Within DFT (LDA), CO2 (space group P3221) (at 9 GPa) is found to have an enthalpy with the P6222 phase taken as zero of -226.1 meV/atom. SiO2 (space group P3121) (at 5 GPa) was studied in DFT-PBE, where its enthalpy with the P6222 phase taken as zero equals -37.74 meV/atom.